Computed values

crystal & system & method & remark & result \\
\hline
HF$_2$⁻-mediated Ge–O bond scission in the GeO$_2$ model cluster Ge(OGeH$_3$)(OH)$_2$-OGeH$_3$ in water & 3 additional explicit water molecules, 1 M etchant, associative mechanism & ωB97M-V/C-PCM//B3LYP-D4 & this method missed its lab check; the change with temperature is unreliable & log10 of the reaction rate per bond in 1/s from the Eyring equation at 80 °C with 1 M etchant 7.0 \\
the aqueous cleavage of the Si-O bond of SiF3-OSi(OH)3 (a cluster model of SiO2) by HF2⁻ & 4 further explicit waters, etchant at 1 mol/L, associative path & LC-ωPBE-D3(BJ)/SMD//B3LYP-D4 & this method missed its lab check; the change with temperature is unreliable & log10 of the reaction rate per bond in 1/s from the Eyring equation at 80 °C with 1 M etchant 9.1 \\
OH⁻-mediated Si–Ge bond scission in the SiGe model cluster SiH$_2$(GeH$_3$)-GeH$_3$ in water & 4 additional explicit water molecules, 1 M etchant, associative mechanism & r²SCAN-D4/SMD//B3LYP-D4 & this method missed its lab check; the change with temperature is unreliable; ωB97M-V's barriers for Ge and SiGe are far above those from measured etch rates & log10 of the reaction rate per bond in 1/s from the Eyring equation at 80 °C with 1 M etchant 3.5 \\
aqueous Si(OSiH$_3$)(OH)$_2$-OSiH$_3$ + H$_3$PO$_4$ reaction (Si–O cleavage, SiO$_2$ cluster model) & 6 additional explicit water molecules, 1 M etchant, associative mechanism & LC-ωPBE-D3(BJ)/SMD//B3LYP-D4 & this method missed its lab check; the change with temperature is unreliable & log10 of the reaction rate per bond in 1/s from the Eyring equation at 80 °C with 1 M etchant 0.2; log10 of the reaction rate per bond in 1/s from the Eyring equation at 160 °C with 1 M etchant 0.4 \\
aqueous cleavage of the Si-O bond of Si(OSi(OH)3)F2-OSi(OH)3 (a cluster model of SiO2) by water (helped by H3PO4) & 3 additional explicit water molecules, 1 M etchant, associative mechanism & LC-ωPBE-D3(BJ)/SMD//B3LYP-D4 & this method missed its lab check; the change with temperature is unreliable & log10 of the reaction rate per bond in 1/s from the Eyring equation at 80 °C with 1 M etchant 3.9; log10 of the reaction rate per bond in 1/s from the Eyring equation at 160 °C with 1 M etchant 3.2 \\
aqueous hydrolysis of the Si-O bond of Si(OH)$_3$-OPO(OH)$_2$ (a cluster model of phosphosilicate glass) assisted by H$_3$PO$_4$ & 3 additional explicit water molecules, 1 M etchant, associative mechanism & LC-ωPBE-D3(BJ)/SMD//B3LYP-D4 & this method missed its lab check; the change with temperature is unreliable & log10 of the reaction rate per bond in 1/s from the Eyring equation at 80 °C with 1 M etchant 5.1 \\
aqueous-phase Si–O bond scission in the SiO$_2$ cluster model Si(OH)F$_2$-OSi(OH)$_3$ by HO$_2$⁻ without O–O cleavage in the anion & 3 additional explicit water molecules, 1 M etchant, associative mechanism & PBE0-D3(BJ)/SMD//B3LYP-D4 & this method missed its lab check; the change with temperature is unreliable & log10 of the reaction rate per bond in 1/s from the Eyring equation at 80 °C with 1 M etchant 1.1 \\
Si-C oxidation in Si(OH)F$_2$-CH$_3$ (carbon-doped oxide low-k cluster model) by H$_2$O$_2$ with F⁻, aqueous & stepwise oxidation by 1 molar preassociated etchant with 3 added explicit waters & r²SCAN-D4/SMD//B3LYP-D4 & this method missed its lab check; the change with temperature is unreliable & log10 of the pseudo-first-order Eyring rate constant per bond in s⁻¹ at 80 °C and 1 mol/L preassociated etchant 1.1 \\